compound & space group & system & theory & result \\
\hline
B4 Cd2 Zr3 & R3m, #160 & (0001) facet & DFT (r2SCAN) & work function 4.39 eV \\
Al1 Li6 Mg6 P8 Sc1 & F$\bar{4}$3m, #216 & - & r²SCANh & density 2.01 g/cm³; energy above competing phases 67 meV/atom \\
Cu1 Lu1 O3 & Pnma, #62 & - & hybrid DFT (HSE06) & computed least direct gap 1.83 eV; density 8.66 g/cm³; energy above competing phases 122 meV/atom \\
Bi4 O12 Tc3 & Aea2, #41 & - & hybrid DFT (HSE06) & formation energy -1.30 eV per atom \\